First-principles data

## monoclinic SnMoSe4 in No. 8
r2SCAN results
density of states within about 0.4 eV of the Fermi energy: 0.456 states/eV per atom

## hexagonal ZrO in P-62m
SCAN+rVV10 results
density of states within about 0.4 eV of the Fermi energy: 0.053 states/eV per atom

## tetragonal Pt12GaSn3 in No. 123, neutral gallium on the tin site (site 2 of 2), 32-atom cell
PBEsol results
density of states within about 0.4 eV of the Fermi energy: 0.425 states/eV per atom

## orthorhombic Ru2PtCuAl2 in No. 65, neutral ruthenium on the copper site, 24-atom cell
HISS results
density of states within about 0.4 eV of the Fermi energy: 0.333 states/eV per atom

## YSc2O4 in Cmcm, P substituting for O (next to 2 Sc and 2 Y), 1 in 24
r2SCAN results
density of states within about 0.4 eV of the Fermi energy: 0.185 states/eV per atom

## NbVO4 in Cmcm
r2SCAN-L results
density of states within about 0.4 eV of the Fermi energy: 0.429 states/eV per atom
spin polarization near the Fermi level: 99.84 %
largest atomic spin magnetic moment: 1.808 μ_B

## Hf2Zr2Co2In5 in P2/m, neutral Zr interstitial, 33-atom cell
HSE06 results
density of states within about 0.4 eV of the Fermi energy: 0.387 states/eV per atom

## BaNi4O8 in R-3m, Bi substituting for Ni (site 1 of 2), 25% Bi
LDA results
density of states within about 0.4 eV of the Fermi energy: 0.341 states/eV per atom
spin polarization near the Fermi level: 46.86 %
total spin magnetic moment of the cell: 3 μ_B
largest atomic spin magnetic moment: 0.675 μ_B

## orthorhombic TiAl2 in No. 65, manganese replacing aluminum (site 1 of 3), 1 in 24
PBEsol results
density of states within about 0.4 eV of the Fermi energy: 0.555 states/eV per atom
spin polarization near the Fermi level: -2.97 %
largest atomic spin magnetic moment: 2.161 μ_B

## BaMg8Al4 in I4/mmm
r2SCAN results
density of states within about 0.4 eV of the Fermi energy: 0.365 states/eV per atom

## monoclinic Y8Ag2Ga in No. 12
PBEsol results
density of states within about 0.4 eV of the Fermi energy: 0.914 states/eV per atom

## Zr2Ti2VN5 in R-3m, neutral V vacancy, 40-atom cell
HSE06 results
density of states within about 0.4 eV of the Fermi energy: 0.309 states/eV per atom

## triclinic PdGaF6 in No. 2
r2SCAN results
density of states within about 0.4 eV of the Fermi energy: 0.359 states/eV per atom

## monoclinic Hf2Ti2GeSi7 in No. 5, neutral vacant silicon site (next to 1 Ge, 3 Hf, 4 Si and 2 Ti), 24-atom cell
TM results
density of states within about 0.4 eV of the Fermi energy: 0.465 states/eV per atom

## KY2MnO5 in Immm
r2SCAN+rVV10 results
density of states within about 0.4 eV of the Fermi energy: 0.167 states/eV per atom
spin polarization near the Fermi level: 100 %
largest atomic spin magnetic moment: 3.392 μ_B

## MgLa5Sc2 in I4mm, In substituting for Mg, 1 in 4
r2SCAN results
remark: doubtful: the cells may differ in a second way, such as a distortion that only some of them made, so their differences needn't come from the stated change
density of states within about 0.4 eV of the Fermi energy: 1.329 states/eV per atom

## SnGe in R3m
PBEsol results
density of states within about 0.4 eV of the Fermi energy: 0.106 states/eV per atom

## trigonal Zr3RhCu2Al3 in No. 157, neutral vacant aluminum site, 27-atom cell
r2SCAN+D3(BJ)-ATM results
density of states within about 0.4 eV of the Fermi energy: 0.674 states/eV per atom

## trigonal IrSn in No. 164
r2SCAN+SOC results
density of states within about 0.4 eV of the Fermi energy: 0.446 states/eV per atom

## A15 Ti3Pt, molybdenum replacing titanium, 1 in 24
HSE06 results
density of states within about 0.4 eV of the Fermi energy: 0.800 states/eV per atom

## tetragonal HfNi4P2 in No. 136
vdW-DF3-opt1 results
density of states within about 0.4 eV of the Fermi energy: 0.675 states/eV per atom

## ScGeO in P4/nmm
HSE06 results
density of states within about 0.4 eV of the Fermi energy: 0.159 states/eV per atom

## monoclinic ZrAsS in No. 12, neutral nitrogen interstitial, 30-atom cell
PBEsol results
density of states within about 0.4 eV of the Fermi energy: 0.160 states/eV per atom

## orthorhombic Cr3C2 in No. 63
WC results
density of states within about 0.4 eV of the Fermi energy: 0.775 states/eV per atom

## trigonal TaWV2S8 in No. 156
rev-vdW-DF2 results
density of states within about 0.4 eV of the Fermi energy: 0.438 states/eV per atom
spin polarization near the Fermi level: -13.59 %
largest atomic spin magnetic moment: 0.777 μ_B

## hexagonal ScAuAl in No. 190, neutral aluminum on the scandium site, 36-atom cell
HSE06 results
density of states within about 0.4 eV of the Fermi energy: 0.331 states/eV per atom

## NbCr2Se6, neutral niobium on the chromium site in a sheet, 27-atom cell
LDA results
density of states within about 0.4 eV of the Fermi energy: 0.473 states/eV per atom
spin polarization near the Fermi level: 12.24 %
largest atomic spin magnetic moment: 2.270 μ_B

## rhombohedral Ti7TaC4 in No. 160, neutral vacant titanium site (site 3 of 3), 24-atom cell
r2SCAN+SOC results
density of states within about 0.4 eV of the Fermi energy: 0.556 states/eV per atom

## RuTlOCl4, sulfur replacing chlorine in a sheet, 1 in 16
PBEsol results
density of states within about 0.4 eV of the Fermi energy: 0.399 states/eV per atom

## Ta2NbMoTe8 in Imm2, P substituting for Te (site 4 of 4), 12.5% P
rVV10 results
remark: doubtful: the cells may differ in a second way, such as a distortion that only some of them made, so their differences needn't come from the stated change
density of states within about 0.4 eV of the Fermi energy: 0.615 states/eV per atom

## monoclinic Ag2Cu in No. 12
HSE06 results
density of states within about 0.4 eV of the Fermi energy: 0.246 states/eV per atom

## hexagonal LaRh6Sn4 in No. 187, lead replacing tin (9-fold site), 1 in 12
r2SCAN results
density of states within about 0.4 eV of the Fermi energy: 0.472 states/eV per atom